Relaxed structures from a DFT study of C on N's site next to Hf on Al's site in AlN (P63mc)

They can include metastable forms, forms that only their symmetry keeps from distorting, and reference structures, such as a clean host or a free molecule. Many lattices were held, and may come from another functional. Learned potentials proposed many of the starting structures, and made any amorphous part.

A supercell with the defect (79 Al, 1 C, 1 Hf and 79 N atoms), relaxed in r2SCAN:
160
Lattice="-12.4285 0 0 6.2142 -5.3817 9.9579 -1.5536 13.4542 0" pbc="T T T"
Al -12.435 1.78 -0.001
Al -9.315 1.778 -0.001
Al -6.214 1.792 0.004
Al -3.109 1.795 0.003
Al -4.661 4.483 0.002
Al -12.429 12.554 0.001
Al -9.318 12.554 0.003
N -10.874 4.304 1.836
N -9.17 7.263 1.836
N -0.15 7.264 1.835
N -10.875 -0.909 1.899
N -7.762 -0.909 1.903
N -4.654 -0.885 1.892
N -1.567 -0.898 1.89
N -9.306 1.751 1.896
N -6.215 1.792 1.905
N -3.108 1.799 1.903
N -0.013 1.753 1.897
N -7.775 4.486 1.904
N -4.661 4.483 1.904
N -1.546 4.487 1.903
N -6.186 7.181 1.891
N -3.136 7.182 1.892
N -10.874 9.854 1.9
N -7.743 9.895 1.895
N -4.662 9.875 1.888
N -1.577 9.894 1.893
Hf -10.875 6.276 2.395
Al -10.874 0.879 2.489
Al -7.756 0.877 2.496
Al -4.658 0.901 2.491
Al -1.569 0.882 2.49
Al -9.295 3.523 2.501
Al -0.026 3.524 2.501
Al -6.213 3.583 2.496
Al -3.109 3.587 2.496
Al -7.708 6.284 2.502
Al -4.661 6.278 2.494
Al -1.614 6.286 2.501
Al -9.282 9.022 2.501
Al -6.204 8.975 2.483
Al -3.118 8.977 2.483
Al -0.039 9.023 2.501
Al -10.874 11.656 2.491
Al -7.75 11.675 2.491
Al -4.665 11.661 2.485
Al -1.568 11.675 2.486
N -9.321 -1.799 4.388
N -6.201 -1.784 4.393
N -3.112 -1.793 4.39
N -0.009 -1.785 4.386
N -7.759 0.884 4.396
N -4.659 0.901 4.395
N -1.565 0.889 4.392
N 1.554 0.884 4.388
N -9.307 3.547 4.39
N -0.015 3.548 4.39
N -6.215 3.585 4.395
N -3.107 3.588 4.394
N -7.732 6.283 4.391
N -4.661 6.279 4.39
N -1.589 6.285 4.391
C 1.553 6.277 4.43
N -9.297 9.001 4.391
N -6.208 8.971 4.385
N -3.113 8.974 4.386
N -0.025 9.001 4.392
Al -7.766 -0.908 4.976
Al -4.657 -0.889 4.986
Al -1.559 -0.9 4.977
Al 1.552 -0.907 4.978
Al -9.317 1.77 4.983
Al -6.213 1.792 4.985
Al -3.108 1.796 4.984
Al -0.005 1.771 4.981
Al 1.553 4.445 4.995
Al -7.775 4.487 4.977
Al -4.661 4.488 4.976
Al -1.546 4.489 4.977
Al -9.291 7.194 4.995
Al -6.201 7.18 4.987
Al -3.121 7.182 4.986
Al -0.031 7.195 4.996
Al -7.752 9.878 4.982
Al -4.662 9.868 4.976
Al -1.569 9.881 4.984
Al 1.553 9.859 4.98
N -6.207 -3.587 6.879
N -3.107 -3.592 6.875
N -0.007 -3.582 6.883
N 3.107 -3.591 6.88
N -7.77 -0.906 6.873
N -4.658 -0.893 6.896
N -1.553 -0.902 6.873
N 1.553 -0.904 6.878
N -6.212 1.791 6.894
N -3.109 1.793 6.894
N 0 1.783 6.877
N 3.107 1.782 6.878
N 1.553 4.449 6.902
N -7.773 4.486 6.875
N -4.661 4.489 6.872
N -1.548 4.488 6.875
N -9.295 7.191 6.902
N -6.208 7.176 6.884
N -3.113 7.177 6.883
N -0.027 7.194 6.903
Al 1.553 6.278 7.406
Al -6.22 -1.8 7.459
Al -3.098 -1.803 7.458
Al -0.001 -1.794 7.472
Al 3.105 -1.8 7.468
Al -7.775 0.885 7.457
Al -4.66 0.898 7.485
Al -1.547 0.888 7.457
Al 1.553 0.89 7.466
Al -6.217 3.6 7.454
Al -3.104 3.601 7.454
Al -0.002 3.578 7.472
Al 3.109 3.578 7.472
Al -7.763 6.281 7.473
Al -4.66 6.28 7.473
Al -1.558 6.282 7.474
Al -6.213 8.968 7.471
Al -3.107 8.968 7.471
Al -0.005 8.976 7.476
Al 3.11 8.974 7.473
N 4.644 0.886 9.35
N -6.217 3.608 9.348
N -3.104 3.608 9.349
N 1.551 6.278 9.339
N -4.66 -4.486 9.37
N -1.548 -4.49 9.369
N 1.553 -4.476 9.374
N 4.655 -4.482 9.37
N -6.229 -1.809 9.353
N -3.091 -1.811 9.352
N 0 -1.795 9.373
N 3.105 -1.794 9.37
N -4.66 0.896 9.428
N -1.537 0.886 9.351
N 1.553 0.891 9.362
N -0.005 3.582 9.37
N 3.111 3.583 9.37
N -7.767 6.282 9.37
N -4.659 6.28 9.373
N -1.554 6.281 9.371
Al -4.66 -0.956 9.905
Al -6.263 1.822 9.903
Al -3.058 1.822 9.904
Al 1.552 4.491 9.94
Al 0.007 7.177 9.943
Al 3.097 7.173 9.941
Al -1.552 -0.901 9.956
Al 4.658 -0.901 9.955
Al 0.009 1.792 9.954
Al 3.098 1.793 9.953
Al -4.661 4.487 9.953
Al -1.546 4.495 9.956
Al 4.654 4.494 9.955
